trigonal Nb2 S8 W1 Zr1 in P3m1 by DFT-LDA (remark: doubtful: it includes the strain energy of another functional's geometry) => formation energy -1.4 eV/atom
Sn3Ge in I-42d, on the lattice of InSn3 by r2SCAN meta-GGA => density of states within about 0.2 eV of the Fermi level 0.496 states/eV per atom
tetragonal Ca1 Ge1 Ni2 Si1 in P4/nmm, lattice parameters set to CaPt2GeSi values by HSE06 hybrid DFT => calculated band gap 0.0 eV
hexagonal Cl3 Cs1 V1 in P63/mmc, +1.5% (0001) biaxial strain, out-of-plane dimension fixed by M06-SX (remark: doubtful: the run may have ended in a false, metastable or unconverged electronic or spin state) => net magnetic moment 0.5 μB/atom
rhombohedral As1 Cl1 Sr2 in R-3m by r2SCAN meta-GGA => formation energy -2.0 eV/atom
cubic Ge1 Hf6 Si1 in Pm-3 by HSE06 hybrid DFT => density of states within about 0.2 eV of the Fermi level 0.908 states/eV per atom, shear modulus (Hill average) 51.35 GPa, Young's modulus (Hill average) 134.8 GPa, elastic constant C11 237.0 GPa, elastic constant C12 61.48 GPa, elastic constant C44 35.32 GPa
orthorhombic K3 Nb1 Se2 Te2 in Fmm2 by HSE06 hybrid DFT => volume 37 Å³/atom
orthorhombic Cl1 Ge1 H3 in Cmc21 by r²SCAN+D3(BJ) => volume 16 Å³/atom